Calculations on Ti substituting for Ga in Ga2S2Te (space group I41md) (1 in 12) with r²SCAN+D3(BJ) yield a cell spin magnetic moment of 1 Bohr magnetons and a largest local magnetic moment (spin contribution) of 0.806 Bohr magnetons. Calculations on gold on the iron site in coulsonite (FeV2O4) (1 in 4) with HISS yield a cell spin magnetic moment of 3 Bohr magnetons and a largest local magnetic moment (spin contribution) of 4.044 Bohr magnetons. Calculations on vanadium on the zirconium site in Ba2ZrPdO6 (space group Fm-3m, #225) (1 in 4) with r2SCAN (remark: doubtful) yield a cell spin magnetic moment of 0.407 Bohr magnetons and a largest local magnetic moment (spin contribution) of 0.100 Bohr magnetons. With PBEsol, we obtain for antimony on the germanium site in Cs2GeP2 (space group Ibam, #72) (1 in 6) a cell spin magnetic moment of 1 Bohr magnetons and a largest local magnetic moment (spin contribution) of 0.096 Bohr magnetons. With r²SCAN+D3(BJ), we obtain for a neutral arsenic monovacancy in CsZn4P2As (space group P4/mmm, #123) (32-atom cell) (remark: doubtful: the moment doesn't fit the electron count, so bands are partly filled on this k-mesh) a cell spin magnetic moment of 0.868 Bohr magnetons and a largest local magnetic moment (spin contribution) of 0.030 Bohr magnetons. Calculations on lithium on the magnesium site (site 3 of 3) in Mg3ZnO4 (space group C2/m, #12) (1 in 12) with r2SCAN yield a cell spin magnetic moment of 1 Bohr magnetons and a largest local magnetic moment (spin contribution) of 0.208 Bohr magnetons. Calculations on P substituting for Te (site 2 of 2) in InGa2TeSe2 (space group P3m1) (1 in 8) with r2SCAN (remark: doubtful: the moment doesn't fit the electron count, so bands are partly filled on this k-mesh) yield a cell spin magnetic moment of 0.567 Bohr magnetons and a largest local magnetic moment (spin contribution) of 0.084 Bohr magnetons. Calculations on phosphorus on the selenium site in Sc2S2Se (space group Immm, #71) (1 in 7) with PBEsol yield a cell spin magnetic moment of 1 Bohr magnetons and a largest local magnetic moment (spin contribution) of 0.470 Bohr magnetons. Calculations on a neutral hydrogen monovacancy in Cs4HF3 (space group Pm-3m, #221) (32-atom cell) with PBEsol yield a cell spin magnetic moment of 1 Bohr magnetons and a largest local magnetic moment (spin contribution) of 0.022 Bohr magnetons. Calculations on phosphorus on the carbon site (site 3 of 5) in TiSi4C5 (space group Cm, #8) (6.67% P) with PBEsol (remark: doubtful: the cell isn't fully relaxed) yield a cell spin magnetic moment of 0.247 Bohr magnetons and a largest local magnetic moment (spin contribution) of 0.035 Bohr magnetons. With BEEF-vdW, we obtain for Co5IrPd6 (space group Cm, #8) (close pair) (remark: doubtful) a cell spin magnetic moment of 23.45 Bohr magnetons. Calculations on iron on the titanium site (14-fold site) in HfTi4N (space group P-1, #2) (1 in 24) with PBEsol (remark: doubtful) yield a cell spin magnetic moment of 0.998 Bohr magnetons and a largest local magnetic moment (spin contribution) of 1.016 Bohr magnetons. With r²SCAN+rVV10, we obtain for Cd substituting for Lu in LiLuC2O6 (space group R-3) (1 in 4) a cell spin magnetic moment of 1 Bohr magnetons and a largest local magnetic moment (spin contribution) of 0.059 Bohr magnetons. Calculations on rhenium on the tungsten site in WAlO4 (space group Cmmm, #65) (1 in 4) with r2SCAN yield a cell spin magnetic moment of 1 Bohr magnetons. Calculations on nitrogen on the oxygen site (site 2 of 3) in AgInSe2O8 (space group C2/m, #12) (1 in 32) with r²SCAN+D3(BJ) yield a cell spin magnetic moment of 1 Bohr magnetons and a largest local magnetic moment (spin contribution) of 0.456 Bohr magnetons. Calculations on tungsten on the silicon site in cubic calcium metasilicate perovskite (space group Pm-3m, #221) (1 in 8) with r²SCAN+rVV10 yield a cell spin magnetic moment of 2 Bohr magnetons. Calculations on silver on the titanium site (site 1 of 2) in hexagonal barium titanate (1 in 6) with PBE0 yield a cell spin magnetic moment of 1 Bohr magnetons and a largest local magnetic moment (spin contribution) of 0.349 Bohr magnetons. Calculations on Fe substituting for Cd in zinc-blende CdS (space group F-43m) (1 in 16) with r2SCAN yield a cell spin magnetic moment of 4 Bohr magnetons and a largest local magnetic moment (spin contribution) of 3.447 Bohr magnetons. Calculations on manganese on the silver site (site 1 of 3) in Ag6TaNbTe8 (space group P-4m2, #115) (1 in 12) with DSH yield a cell spin magnetic moment of 4 Bohr magnetons and a largest local magnetic moment (spin contribution) of 4.541 Bohr magnetons. With r2SCAN, we obtain for zinc on the indium site (site 1 of 8) in In8P2As3Sb3 (space group Cm, #8) (1 in 24) (remark: doubtful) a cell spin magnetic moment of 0.373 Bohr magnetons and a largest local magnetic moment (spin contribution) of 0.050 Bohr magnetons. With PBEsol, we obtain for a neutral yttrium monovacancy (next to 2 N and 4 O) in Y3NO3 (space group R-3m, #166) (28-atom cell) (remark: doubtful: the moment doesn't fit the electron count, so bands are partly filled on this k-mesh) a cell spin magnetic moment of 2.489 Bohr magnetons and a largest local magnetic moment (spin contribution) of 0.669 Bohr magnetons. With r2SCAN, we obtain for Ti substituting for Li in LiLa2FeO6 (space group R-3) (1 in 4) (remark: not the ground state) a cell spin magnetic moment of 15 Bohr magnetons and a largest local magnetic moment (spin contribution) of 3.214 Bohr magnetons. Calculations on a neutral germanium monovacancy in a sheet of GST124 (28-atom cell) with PBEsol (remark: doubtful) yield a cell spin magnetic moment of 0.195 Bohr magnetons and a largest local magnetic moment (spin contribution) of 0.020 Bohr magnetons. Calculations on a neutral indium monovacancy in CaInO2Cl (space group C2/m, #12) (30-atom cell) with PBEsol yield a cell spin magnetic moment of 3 Bohr magnetons and a largest local magnetic moment (spin contribution) of 0.706 Bohr magnetons.